Calculated properties

## Rb2AgPS4(001) surface in P-1, triclinic, thickness t = 10.1 Å
DFT-r2SCAN results
CBM depth below vacuum: 1.45 eV

## YRh2Ga2(100) surface in P4/nmm, tetragonal, thickness t = 8.4 Å
BEEF-vdW results
workfunction: 4.13 eV

## LiCNS in Pnma, orthorhombic
DFT-HSE06 results
V/N: 15.4 Å^3/atom

## Fe4NiAl5(110) surface in P4/mmm, tetragonal, thickness t = 6.1 Å
DFT-r2SCAN results
remark: doubtful
workfunction: 4.61 eV